Computed values

| Compound | Space group | Case | Functional | Remark | Result |
|---|---|---|---|---|---|
| InPS4 | I-4 | -1% biaxial strain in the (001) plane | PBE | - | strain energy per atom 0.355 meV/atom; average of the two in-plane principal stresses (tension taken as positive) -0.174 GPa |
| Y2CoAl8 | P4/mmm | - | WC | - | theoretical band gap 0.00 eV |
| Ge2S3Se | Imm2 | on the lattice of Sn2S3Se | PBE | doubtful: the gap is so narrow that the bands may be crossed or inverted | theoretical direct band gap 0.115 eV |
| Ba2SrCaTi4O12 | I4/mmm | -2% (110) biaxial strain | rigid-ion Morse (force field) | - | strain energy per atom 7.448 meV/atom; average of the two in-plane principal stresses (tension taken as positive) -4.994 GPa |
| Rh3Al4 | Cm | - | PBEsol | - | ρ_calc 6.714 g cm⁻³; avg. NN distance r_NN 2.494 Å; length of lattice vector a 9.045 Å; b lattice parameter 2.862 Å; cell parameter along the c axis 7.967 Å; conventional-cell β 92.22 degrees |
| RuCoNiSi6 | P3m1 | - | PBE | - | electronic density of states near the Fermi level (within about 0.2 eV) 0.352 states/eV per atom |
| CoPt2Ni | Cmmm | +1.5% (100) biaxial strain | PBEsol | not the ground state | length of lattice vector a 5.300 Å; b lattice parameter 7.274 Å; cell parameter along the c axis 2.724 Å; ρ_calc 16.06 g cm⁻³; avg. NN distance r_NN 2.630 Å; minimum first-shell distance around Pt 2.630 Å |
| InBSb2 | P-4m2 | - | PET-OMat-S (machine-learned potential) | - | modulus of rigidity (Hill average) 22.32 GPa; Hill-averaged Young's modulus 59.03 GPa; C11 74.85 GPa; C12 38.00 GPa; C13 46.44 GPa; C33 93.24 GPa |